Simulation summary

Within r2SCAN+rVV10, the band of the Ge-Si stretch of SiH bonded to two Cl and Ge (mixed with the skeletal bend at SiH bonded to two Cl and Ge; one mode per cell) at the reacting site after the step SiH2Cl2(g) → SiHCl2* + H* (at the two atoms of one dimer (bare Ge and bare Ge)) on clean Si(001)-2×1 (2.4 nm² cell) (remark: not checked against measurements; this method's intensities are noisy on Si and Ge, and weak ones by twofold or more; the product may have lower forms) is found to have an infrared band strength per cell for out-of-plane polarisation of 0.0 km/mol.
The band of the O-H stretch of OH bonded to Si (the lower in wavenumber of 2 such; one mode per cell) at the reacting site after the step O-Hf(C5H5)(NMe2)2* → O-HfH(C5H5)(NMe2)* + MeN=CH2 (earlier: HfCp(NMe2)3 binds at O-H and loses NMe2 as HNMe2) on α-cristobalite SiO$_2$(101) slab bearing 4.9 single silanols (≡Si-OH) per square nanometer of surface (cell area 1.6 nm²) was studied in PBEsol (remark: not checked against measurements; the product may have lower forms), where its infrared band strength per cell for out-of-plane polarisation equals 19 km/mol.